Simulation summary

ReVB2 (Amm2); DFT-PBEsol; bulk modulus: 341 GPa
Hf2MoPt (P4/mmm); PET-MAD-S 1.6 (machine-learned potential); bulk modulus: 157 GPa
AsBa2Ga2P3Sr (Cm); SevenNet-0 (machine-learned potential); bulk modulus: 35 GPa
Mg3Sc4Zr (P4/mmm); PET-OMat-S (machine-learned potential); bulk modulus: 51 GPa
Mg5Sr (P6/mmm); PET-OMat-S (machine-learned potential); bulk modulus: 29 GPa
AlHKSb (R3m); DFT-PBEsol; bulk modulus: 28 GPa
Ag2CdGeS3Se (Cm); PET-OMat-S+D3(BJ) (machine-learned potential); bulk modulus: 55 GPa
As4Rh4S3Se (R3); PET-OMAD-S+D3(BJ) (machine-learned potential); bulk modulus: 157 GPa
As3LiO8 (C2/m); SevenNet-0 (machine-learned potential); bulk modulus: 44 GPa
Ca2MgTe3 (P-3m1); DFT-r2SCAN; bulk modulus: 43 GPa
Sr3CaCl8 (Pm-3m); DFT-PBEsol; bulk modulus: 40 GPa
CaPbS4Sr2 (P2/m); DFT-PBEsol; bulk modulus: 57 GPa
Ni3PdSi4 (Amm2); SevenNet-0 (machine-learned potential); bulk modulus: 173 GPa
Fe3Pt6ScZr2 (C2/m); DFT-PBEsol; bulk modulus: 213 GPa
Ti4Ir3RhSb4 (P-43m); DFT-PBEsol; bulk modulus: 169 GPa
Ca4Se3Te (I4/mmm); PET-MAD-S 1.6 (machine-learned potential); bulk modulus: 48 GPa